PBEsol gives a 2-atom Ta cluster on Ru(0001), with a full layer of H in fcc hollows (lowest form found, including any reaction with the surface) (remark: the same calculation in r2SCAN+rVV10 missed its lab check; it reacts with the surface, and a lower structure may well be missing) a binding energy per atom against isolated adatoms (positive if bound) of 0.61 eV, an energy per atom relative to the bulk metal of 1.16 eV and a binding energy per atom against free atoms (positive if bound) of 7.77 eV.

ωB97M-V//ωB97X-D3(BJ) gives the gas-phase dissociation MgCl(NMe2)⁻ → MgCl + NMe2⁻ (remark: not checked against measurements) a dissociation energy at 0 K of 3.07 eV.

rev-vdW-DF2 gives the reaction MoI₄* + SiH₃* → MoI₃* + SiH₃I* on the Si-terminated Mo₃Si(110) surface (remark: this method missed its lab check; a lower minimum lies just before the saddle; only an estimate, as no saddle converged) an activation barrier from the separately adsorbed reactants of 1.09 eV.

r2SCAN on r2SCAN+rVV10 geometries gives a surface Ru atom (bonded to 6 Al and 4 Ru, and to Cl of the adsorbate; level with the adsorbate-free surface's top heavy atom; one of 2 alike) beside reacted SOCl2 (split into OS (on Al and Ru) and 2 × Cl (on Al and Ru)) on bare RuAl(110) surface (θ = 1.00 nm⁻²) (remark: other products may be lower) a Bader charge of Ru (ground state) of -1.59 e and a Bader charge of Ru (with the core hole, counting its charge) of -1.46 e.

r2SCAN-D4//ωB97X-D3(BJ) predicts that the gas-phase ion-pair formation e⁻ + SiH(NHtBu)2 → Si(NHtBu)2⁺ + H⁻ + e⁻ (remark: not checked against measurements) has a thermochemical threshold energy at 0 K of 8.31 eV.

rev-vdW-DF2 predicts that TaHCp adsorbed on Si-terminated TaSi2(10-12) (remark: this method missed its lab check) has a formation energy (against Ta(s), CH4(g) and H2(g)) of 3.14 eV.

r2SCAN+rVV10 gives a C atom (in CH3O3S, which has no bond to the surface; bonded to 3 H and S) of reacted MeSO3H (split into CH3O3S (with no bond to the surface) and H (on N)) on β-Si3N4(0001) with 6.0 NH2 and 6.0 NH per nm² (coverage 0.67 per nm²) (remark: other products may be lower) a bond length C-H of 1.09 Å, a bond length C-S of 1.77 Å and a height above the adsorbate-free surface's top heavy atom of 3.8 Å.

PBE0-D3(BJ) predicts that the gas-phase reaction Rh(tfac)3 + NH3 → Rh(NH2)(tfac)2 + Htfac (tfac: trifluoroacetylacetonato) (remark: not checked against measurements) has a reaction enthalpy at 298 K of 147.6 kJ/mol and a reaction entropy at 298 K and 1 bar of 60 J/(mol K).

r2SCAN-D4//ωB97X-D3(BJ) predicts that the fragmentation of an isolated Ni(CO)₃(PF₃) molecule into Ni(CO)₂(PF₃)⁻ and CO upon electron attachment (remark: not checked against measurements) has a thermochemical threshold energy at 0 K of -0.10 eV.

rev-vdW-DF2//r2SCAN+rVV10 predicts that the reaction OH(surface) + 1/2 F2(g) → F(surface) + 1/2 O2(g) + 1/2 H2(g) on hydroxylated h-La₂O₃(0001) (rearranged, surface OH) after OH → F substitution at 7.5 nm⁻² (lateral cell area of 1.20 nm²) (remark: not checked against measurements) has a mean reaction energy (from zero up to this coverage) of -1.07 eV.

PBEsol ΔSCF on r2SCAN+rVV10 geometries predicts that an Al atom (in C2H8AlHfO3; bonded to 2 O and 2 C) of the adsorbed product of the step Hf-O-H* + AlMe3 → Hf-O-AlMe2* + CH4 (earlier: HfCl4 binds at O-H and loses Cl as HCl, then H2O replaces the grafted group's Cl with OH, releasing HCl (three times)) on α-cristobalite SiO₂(101) with 4.9 Q³ silanols/nm² (θ = 0.61 nm⁻²) (remark: not checked against measurements; the product may have lower forms) has a core-level Al 2p3/2 binding-energy shift (relative to Al bonded to 3 C in gaseous AlMe3) of -0.58 eV.

LAK ΔSCF on r2SCAN geometries gives an In atom (neighbours O at 2.04, 2.07, 2.13 and 2.14 Å; nearest metal Ga at 3.05 Å; 2.18 Å from the defect) at an O vacancy (charge +2; the missing O was bonded to 1 In, 1 Ga and 1 Zn; nearest metals Ga at 1.8 Å, Zn at 1.8 Å, In at 2.2 Å, Zn at 2.8 Å and Zn at 3.3 Å) in amorphous InGaZnO4 of low density (5.53 g/cm³) (remark: not checked against measurements; a learned potential made the glass; without the cell's charged background, about 0.2 eV higher per unit of positive charge) a core-level In 3d binding-energy shift (relative to its element's mean in the defect-free film) of 0.71 eV.

PW6B95-D3(BJ)//ωB97X-D3(BJ) gives the gas-phase oxidative addition Pt(CH3)2(cod) + Si2H6 → Pt(SiH3)2(CH3)2(cod) (cod: 1,5-cyclooctadiene) (remark: the same calculation in ωB97M-V missed its lab check on activation energies) an activation enthalpy at 298 K (from separated reactants, singlet path) of 61.4 kJ/mol.

HSE06 on r2SCAN+rVV10 geometries predicts that Hf₀.₅Zr₀.₅O₂:Ti (Pca2₁, Ti on 6.25% of cation sites) (Hf₁₅Zr₁₅Ti₂O₆₄ SQS supercell, one configuration, matched to the polar phase's (111) plane at -3% biaxial strain, own lowest-energy orientation) (remark: not checked against measurements) has a computed band gap (counting any defect levels) of 4.78 eV.

r2SCAN molecular dynamics gives the recoil ejection of Cl from the surface of initially bare Si(100), with buckled dimers (p(2×2)), then modified (added Cl: 1.7 per nm²) (kick along the outward normal to the Cl atom, which has 1 Cl-Si bond to the surface and is outermost, 1.18 nm² cell at 0 K) (remark: this method missed its lab check on differences between elements' cohesive energies; from the kinematics of one elastic head-on hit from behind, so not a sputtering threshold) a minimum He ion energy to give the threshold recoil of 13.8 eV, a minimum Ne ion energy to give the threshold recoil of 5.43 eV, a minimum Ar ion energy to give the threshold recoil of 5.04 eV, a minimum Kr ion energy to give the threshold recoil of 6.01 eV, a minimum Xe ion energy to give the threshold recoil of 7.49 eV and a minimum electron energy to give the threshold recoil of 75.5 keV.

r2SCAN+rVV10 gives the reaction Si-O + H2O → Si-OH + H-O of one molecule with one Si-O bond in Si₄O₅N₂ in the amorphous state (TS structure for a 1.62 Å scissile bond chosen as representative, where the attacked silicon has 4 O ligands and the leaving oxygen binds 2 Si at 128° to the bond) (remark: a learned potential made the glass; the highest of 2 saddles) an imaginary wavenumber with the rest of the glass held still of 687 cm-1, a distance from the attacked Si to the leaving O of 1.83 Å, a distance from the attacked Si to the molecule's O of 1.78 Å, a distance from the molecule's O to the transferred H of 1.38 Å and a distance from the leaving O to the transferred H of 1.11 Å.

HSE06 gives a Ru interstitial in 4H-silicon carbide (ground-state configuration in each charge state) (remark: not checked against measurements) a transition level above the valence band top at a hydrostatic volume change of -1.5% (+1/-1) of 2.272 eV, a transition level above the valence band top at a hydrostatic volume change of +1.5% (+1/-1) of 2.160 eV, a transition level above the valence band top at -2% biaxial strain in the (001) plane (+1/-1) of 2.213 eV, a transition level above the valence band top at +2% biaxial strain in the (001) plane (+1/-1) of 2.018 eV, a transition level above the valence band top at -1% strain under uniaxial stress along [100] in the most favourable orientation (+1/-1) of 2.162 eV and a transition level above the valence band top at +1% strain under uniaxial stress along [100] in the most favourable orientation (+1/-1) of 2.153 eV.

r²SCAN gives ZrO₂ (polar orthorhombic Pca2₁) doped with Sc on 6.25% of the cation sublattice and charge-balanced by vacancies on 1.56% of O sites (Zr₃₀Sc₂O₆₃ SQS supercell, one configuration, matched to the polar phase's (001) plane at 0% biaxial strain, own lowest-energy orientation) (remark: not checked against measurements) an energy relative to the polar Pca21 film of 0.0 meV per formula unit.

rev-vdW-DF2 gives the reaction chd* → cyclo[CH2CHCHCHCHCH]* + H* on Si-terminated TiSi(210) (axes b < c < a) (chd: 1,3-cyclohexadiene) a C-H distance in the transition state (breaking bond) of 1.73 Å, a magnitude of the transition state's imaginary frequency (rigid slab) of 693 cm-1, a net Bader charge on the adsorbate in the transition state of -1.46 e and a zero-point correction to the forward barrier of -0.16 eV.

PBE0-D3(BJ)//ωB97X-D3(BJ) predicts that an intermediate in the gas-phase ligand metathesis RhCl₃ + AlI₃ → RhCl₂I + AlClI₂ (singlet state, old and new bonds both present) (remark: not checked against measurements; a ground state's spin is unsure) has an enthalpy at 298 K relative to the separated reactants of -229.5 kJ/mol.

r2SCAN+rVV10 gives one N2 molecule in organosilicate glass (SiCOH) with one methyl group to three Si (modelled as Si30C10O55H30) (at one cell's lowest site, centred 3.24 Å from the nearest atom of the undisturbed glass, closest contact N to H 2.99 Å) (remark: not checked against measurements; the glass is a bond-switching model) a solution energy (from the free gas, negative if bound) of -0.27 eV and a zero-point correction to the solution energy of 0.02 eV.

PBE0-D3(BJ)//ωB97X-D3(BJ) gives the gas-phase electron-impact dissociative ionization SiBrI₂ + e⁻ → Br⁺ + SiI₂ + 2e⁻ (remark: not checked against measurements) a thermochemical threshold energy at 0 K of 14.20 eV.

r2SCAN + spin-orbit coupling + Boltzmann transport with a constant mean free path gives O4 Pb1 Pt2 (P1̄) (structure optimized with r2SCAN, axes chosen so that c > b > a) (remark: not checked against measurements) a transverse orbital magnetoresistance Δρ/ρ (averaged over three axes, with field times mean free path at 100 T nm) of 1.3 %, a transverse orbital magnetoresistance Δρ/ρ (averaged over three axes, with field times mean free path at 1000 T nm) of 40 %, a longitudinal orbital magnetoresistance Δρ/ρ (averaged over three axes, with field times mean free path at 100 T nm) of 0.53 % and a longitudinal orbital magnetoresistance Δρ/ρ (averaged over three axes, with field times mean free path at 1000 T nm) of 16 %.

ωB97M-V//ωB97X-D3(BJ) gives the gas-phase dissociation CMe2⁺ → CMe + CH3⁺ (remark: not checked against measurements) a dissociation energy at 0 K of 5.77 eV.

harmonic transition-state theory on RPBE//rev-vdW-DF2 predicts that the reaction PtCl(CO)2* → PtCl(CO)* + CO* on Si-terminated PtSi(011) (axes b < a < c) (remark: a bond is so stretched that an adsorbate may be little more than its pieces; the barrier may be too low, as DFT didn't follow the whole path) has a log10 of the forward rate constant in s⁻¹ (200 °C) of 7.9, a log10 of the forward rate constant in s⁻¹ (300 °C) of 8.8 and a log10 of the forward rate constant in s⁻¹ (400 °C) of 9.5.

HSE06 on r2SCAN geometries gives GaN (P63mc) with O on 6.25% of the N sites (2.7×10²¹ cm⁻³) (periodic array of neutral dopants, at the undoped r2SCAN lattice, no spin-orbit coupling) (remark: not checked against measurements) a Fermi level above the conduction band edge (undoped host with as many electrons in jellium) of 1.992 eV.

B2GP-PLYP-D3(BJ)//ωB97X-D3(BJ) gives the gas-phase dissociative ionization e⁻ + V(O)Me → VO⁺ + CH3 + 2 e⁻ (remark: not checked against measurements) a thermochemical threshold energy at 0 K of 9.47 eV.

r²SCAN predicts that an unsupported nanowire of diameter 0.49 nm with its axis along [100], made of tantalum phosphide (I4₁md) (4-atom Ta₂P₂ repeat unit, axial transport at 300 K) (remark: not checked against measurements; another spin state competes) has a ballistic conductance (Fermi level shifted by -0.2 eV) of 1.51 G₀, a ballistic conductance (Fermi level shifted by -0.1 eV) of 0.488 G₀, a ballistic conductance (Fermi level shifted by +0.1 eV) of 0.474 G₀ and a ballistic conductance (Fermi level shifted by +0.2 eV) of 2.46 G₀.

r2SCAN with HSE06 band edges gives an Ar interstitial in zinc-blende GeSi (remark: a lower state may be missing) an only stable charge of 0.00 e.

r2SCAN-D4//ωB97X-D3(BJ) gives gaseous RhCl3⁻ (quartet, anion of: rhodium trichloride) (remark: a ground state's spin is unsure) an electronic energy of the doublet relative to the quartet of 0.09 eV.

ωB97M-V/C-PCM//B3LYP-D4 gives the aqueous cleavage of the Si-O bond of Si(OSiH3)2(CH3)-OSiH3 (a cluster model of a low-k organosilicate) by F⁻ (3 further explicit waters, etchant at 1 mol/L, associative path) (remark: this method missed its lab check) a Gibbs energy barrier at 25 °C (largest rise from the reactants or any minimum reached first) of 79.6 kJ/mol and a log10 of the Eyring rate per bond in s⁻¹ (25 °C, 1 mol/L of etchant) of -1.2.

PBE0-D3(BJ) gives the gas-phase reaction SnCl2(OH)2 → SnCl2(OH) + OH a Sn-O distance to the leaving ligand in the reactant of 1.933 Å, a total Wiberg-Mayer bond order to the leaving ligand of 0.77, a relaxed force constant of the bond that breaks of 359 N/m, a Bader charge on the leaving ligand in the reactant of -0.59 e and an electronic dissociation energy to unrelaxed fragments of 361 kJ/mol.